{"formula": "Na2CdMnCl6", "sg": "R3", "xc": "rMS-RPBEl", "CBM effective mass [mₑ]": 0.48}
{"formula": "triclinic C14H18Br2At2N2", "sg": "P-1", "xc": "v2-sregTM", "remark": "doubtful", "CBM effective mass [mₑ]": 3.75}
{"formula": "Ga2Zn2O5", "sg": "P-3m1", "xc": "AM05", "CBM effective mass [mₑ]": 0.24}
{"formula": "NaInHfF6", "sg": "P312", "case": "+2% biaxial strain in the (10-10) plane", "xc": "GGA-PBEsol", "CBM effective mass [mₑ]": 0.72}
{"formula": "δ-GaSe", "sg": "P63mc", "case": "under +1.2% shear between [11-20] and [0001]", "xc": "r2SCAN+D3(BJ)", "CBM effective mass [mₑ]": 0.14, "measured": "unstrained GaSe (phase not stated): electron mass 1.6 m_e (along c)"}
{"formula": "monoclinic InGaAl3Sb5", "sg": "Cm", "case": "(001) biaxial strain, ε = +0.8%", "xc": "r2SCAN+rVV10", "remark": "doubtful", "CBM effective mass [mₑ]": 0.07}
{"formula": "LiSbO3", "sg": "R-3c", "xc": "GGA-PBEsol", "CBM effective mass [mₑ]": 0.52}
{"formula": "cubic SiH4", "sg": "I-43m", "case": "(111) biaxial strain, ε = -1.6%", "xc": "LDA", "remark": "doubtful", "CBM effective mass [mₑ]": 0.71}
{"formula": "rock salt BaO", "xc": "HSE06", "CBM effective mass [mₑ]": 0.49, "measured": "BaO (phase not stated): electron mass 0.59 m_e (600 K, Hall mobility)"}
{"formula": "orthorhombic TlAuS2", "sg": "Cmcm", "xc": "r²SCAN", "CBM effective mass [mₑ]": 0.40}
{"formula": "orthorhombic RbKC2O2", "sg": "Cmcm", "case": "+3% axial strain in the [010] direction", "xc": "PBEsol+D3(BJ)", "CBM effective mass [mₑ]": 0.64}
{"formula": "C10H6S2", "sg": "P-1", "case": "at 0.5 GPa", "xc": "SCC-DFTB+LJ (tight binding)", "remark": "doubtful", "CBM effective mass [mₑ]": 6.02}
{"formula": "monoclinic ZnN6", "sg": "C2", "case": "(010) biaxial strain, ε = +0.8%", "xc": "r²SCAN", "remark": "doubtful", "CBM effective mass [mₑ]": 1.32}
{"formula": "tetragonal Ba2ZrPbO6", "sg": "P4/mmm", "xc": "GGA-PBEsol", "CBM effective mass [mₑ]": 0.20}
{"formula": "tetragonal YVO4", "sg": "I41/amd", "case": "under biaxial strain of +2% in the (100) plane, other dimensions fixed", "xc": "HSE06", "CBM effective mass [mₑ]": 1.11}
{"formula": "trigonal Ga4Al4Te3SeS4", "sg": "P3m1", "xc": "r2SCAN+D3(BJ)", "CBM effective mass [mₑ]": 0.49}
{"formula": "Zn4S2SeTe", "sg": "Pm", "case": "-2.4% biaxial strain in the (001) plane, other dimensions held", "xc": "r²SCAN", "CBM effective mass [mₑ]": 0.20}
{"formula": "orthorhombic K4Cu2AsSb", "sg": "Amm2", "case": "-1% axial strain in the [100] direction", "xc": "LDA", "CBM effective mass [mₑ]": 0.25}
{"formula": "orthorhombic Ca3CdO4", "sg": "Pmmm", "xc": "r²SCAN", "CBM effective mass [mₑ]": 0.37}
{"formula": "tetragonal Ga3Al2As2Sb3", "sg": "I-4m2", "xc": "GGA-PBEsol", "remark": "doubtful: the gap is so narrow that the bands may be inverted", "CBM effective mass [mₑ]": 0.03}
{"formula": "AlN", "sg": "F-43m", "case": "+3% shear strain between [110] and [001]", "xc": "r²SCAN", "remark": "doubtful", "CBM effective mass [mₑ]": 0.37}
{"formula": "Zn2MoO4", "sg": "C2/c", "xc": "GGA-PBEsol", "remark": "doubtful", "CBM effective mass [mₑ]": 0.44}
{"formula": "InSiTe3", "case": "sheet, +3% biaxial strain in its plane", "xc": "LDA", "remark": "doubtful", "CBM effective mass [mₑ]": 0.30}
{"formula": "trigonal ZrTi2SnS8", "sg": "P3m1", "xc": "r²SCAN", "CBM effective mass [mₑ]": 1.08}